DFT results

r²SCAN+U gives BaCuFeF7 [Cc] a mean force-constant self-term for Ba of 81 N/m, a mean force-constant self-term for Cu of 214 N/m, a mean force-constant self-term for Fe of 340 N/m and a mean force-constant self-term for F of 110 N/m.
r²SCAN predicts that Cs₃Mo₂O₆F₃ [P6₃/mmc] has a mean force-constant self-term for Cs of 33 N/m, a mean force-constant self-term for Mo of 901 N/m, a mean force-constant self-term for O of 266 N/m and a mean force-constant self-term for F of 109 N/m.
r²SCAN gives CaAgF₃ [Pnma] a mean force-constant self-term for Ag of 53 N/m, a mean force-constant self-term for Ca of 162 N/m and a mean force-constant self-term for F of 74 N/m.
r²SCAN+U gives MnSn(PO₄)₂ [P2₁/m] a mean force-constant self-term for Mn of 153 N/m, a mean force-constant self-term for Sn of 416 N/m, a mean force-constant self-term for P of 999 N/m and a mean force-constant self-term for O of 347 N/m.